DFT results

We ran vdW-DF-cx on CdKI2Br (P4/mmm) and found that its volume is 37.9 Å³/atom.
When AlGa3P4 (P3m1) is calculated with optB86b-vdW, the theoretical electronic band gap is 1.42 eV.